Simulation summary

Task: estimate the r²SCAN result for Zr_Zn-doped MgZnO2 (Pmc21) at 12.5% site fraction, 2.6×10²¹ Zr/cm³ (long-range-ordered alloy, regularly spaced neutral dopants, constrained to the pristine r2SCAN cell, no SO coupling) (remark: not checked against measurements; the host is distorted throughout the cell; the valence band edge is ill-defined).
Answer: mean E − E_VBM of the Zr d level in the CB 5.80 eV, Zr d-band minimum in the conduction band (relative to EV) 4.57 eV, energy above the valence band edge of the top of the Zr d level in the conduction band 9.03 eV, filling factor of the Zr d level inside the conduction band (CB) 0.0 % and Zr character of the Zr d level in the conduction band 53 %